First-principles data

RPBE//rev-vdW-DF2 gives Al–ligand bond cleavage in adsorbed Al(N(CH₃)₂)3F yielding surface-bound Al(N(CH₃)₂)2F and N(CH₃)₂ fragments on Al-terminated Al₃Ta(110) (remark: this method puts whole depositions too far uphill) a ΔE of reaction with adsorbates at infinite separation of -1.20 eV.